Tl<sub>2</sub>W<sub>3</sub>O<sub>12</sub> (space group C2/c) was studied in r2SCAN+U, where its relative mass loss Δm/m<sub>0</sub> for the first O<sub>2</sub> release step equals 2.0 %.
In<sub>15</sub>CmTe<sub>8</sub>Se<sub>16</sub> (space group Cm) was studied in r2SCAN+rVV10 (remark: the magnetic order is undecided), where its site magnetic moment (max.) equals 6.73 Bohr magnetons, its magnetic polarization J equals 0.06 T and its energy change from FM to the most stable non-FM ordering equals 0.0 meV per magnetic atom.
Within r2SCAN, Ga<sub>2</sub>SiO<sub>5</sub>(010) surface (space group Pnnm) is found to have a surface energy of 0.44 J m-2.
Within r2SCAN, InCl (space group Cmcm) is found to have a density of 4.23 g/cm3, an energy above the lowest-energy combination of other phases of 0 meV atom⁻¹ and a cohesive energy E<sub>c</sub> of 2.82 eV atom⁻¹. When it is measured, the density is 4.18 g/cm³ (red form). When InCl (P213) is measured, the cohesive energy is 2.95 eV per atom.
BiVMoO<sub>7</sub> (space group P-1) was studied in G0W0@r2SCAN, where its calculated fundamental band gap from G₀W₀ equals 3.03 eV.
Within r2SCAN+rVV10, Ru4TeSe7 (space group R3) is found to have a shear modulus G of 101 GPa and a modulus of elasticity of 246 GPa.
Within r2SCAN+rVV10, AgGa<sub>15</sub>O<sub>16</sub>F<sub>16</sub> (space group P2) is found to have a density of 5.54 g/cm3, an energy above the lowest-energy combination of other phases of 44 meV atom⁻¹ and a cohesive energy E<sub>c</sub> of 4.58 eV atom⁻¹.
Within r2SCAN, ThMo<sub>6</sub>As<sub>2</sub>Te<sub>6</sub> (space group R-3) is found to have a net magnetization of 0.00 μB per atom.
Within r2SCAN+rVV10, BaCO<sub>3</sub>·H<sub>2</sub>O (space group Ama2) is found to have a density of 3.65 g/cm3, an energy above the lowest-energy combination of other phases of 59 meV atom⁻¹ and a cohesive energy E<sub>c</sub> of 5.15 eV atom⁻¹.
Within HSE06, AgI (space group F-43m) is found to have a calculated band gap E<sub>g</sub> of 2.50 eV. Experimentally, AgI (F-43m) has a band gap of 2.8 eV (zincblende).
Within r2SCAN+U, Ba<sub>15</sub>BiCu<sub>8</sub>W<sub>8</sub>O<sub>48</sub> (space group P1) is found to have a density of 7.67 g/cm3, an energy above the lowest-energy combination of other phases of 23 meV atom⁻¹ and a total density of states (TDOS) at E<sub>F</sub> of 0.08 per eV per atom.
Within r2SCAN, BaMg2Pd (space group Cmcm) is found to have a bulk modulus of 33 GPa.
Within r2SCAN+rVV10, GeSe2 (space group Fdd2) is found to have a self-trapped hole (STH) level above E<sub>v</sub> of 0.41 eV and a self-trapping energy E<sub>ST</sub> of a hole of 0.03 eV.
Within r2SCAN, KMnAs<sub>4</sub> (space group C2) is found to have a formation energy per atom of -0.24 eV atom⁻¹.
Lu<sub>3</sub>SnNb<sub>3</sub>WO<sub>16</sub> (space group P2) was studied in r2SCAN, where its net magnetization equals 0.00 μB per atom.
Sr<sub>2</sub>ZnSi (space group P2<sub>1</sub>/m) was studied in r2SCAN, where its density equals 3.78 g/cm3, its energy above the lowest-energy combination of other phases equals 30 meV atom⁻¹, its cohesive energy E<sub>c</sub> equals 2.83 eV atom⁻¹ and its total density of states (TDOS) at E<sub>F</sub> equals 0.10 per eV per atom.
Within r2SCAN, GeO<sub>2</sub> (space group Pm) is found to have a formation energy per atom of -1.74 eV atom⁻¹. In experiments on GeO2 (phase not stated), the formation enthalpy is -128.6 kcal/mol (298 K).
InSn4Sb (space group P3m1) was studied in PBEsol, where its density equals 5.69 g/cm3, its energy above the lowest-energy combination of other phases equals 39 meV atom⁻¹ and its total density of states (TDOS) at E<sub>F</sub> equals 0.14 per eV per atom.
NiCr<sub>2</sub>Si<sub>2</sub>O<sub>8</sub> (space group P2<sub>1</sub>/c) was studied in r2SCAN+U, where its bulk modulus equals 151 GPa.
Within r2SCAN, Lu8O11 (space group Cc) is found to have a shear modulus G of 68 GPa and a modulus of elasticity of 177 GPa.
SrPbIn<sub>2</sub>Ge<sub>8</sub>N<sub>14</sub> (space group P1) was studied in r2SCAN, where its density equals 6.48 g/cm3, its energy above the lowest-energy combination of other phases equals 37 meV atom⁻¹ and its cohesive energy E<sub>c</sub> equals 4.32 eV atom⁻¹.
Within HSE06, NdCuTe2 (space group P21/c) (remark: 4f levels left out) is found to have a calculated band gap E<sub>g</sub> of 1.12 eV.
Within r2SCAN, the (011) surface of CuTiRuO6 (space group Pna21) (remark: may be polar) is found to have a surface energy of 1.00 J m-2.
BiAsO<sub>3</sub> (space group P-1) was studied in r2SCAN+rVV10, where its V/N equals 16.6 A^3/atom.